Simulation summary

diamond cubic silicon (space group Fd-3m, No. 227), N–O defect pair (N_Si–O_i), charge 0, spin 1/2, about C1 symmetry, nucleus: Si with 4 Si at 2.35 to 2.36 Å, 3.73 Å from the atom with the most spin by r2SCAN on HSE06 geometries (remark: the isotropic part lacks core polarization) → isotropic HFCC of ²⁹Si -34.6 MHz, b(²⁹Si) (A∥ = a + 2b) -3.99 MHz